First-principles data

DFT (r2SCAN) gives Pt2In14Ga3O8F15 [R-3] (remark: without LO-TO splitting) a highest-frequency Γ mode without LO–TO splitting of 677 cm-1.

DFT (r2SCAN) gives monoclinic La2Si3O9 [C2/m] (remark: without LO-TO splitting) a highest-frequency Γ mode without LO–TO splitting of 1040 cm-1.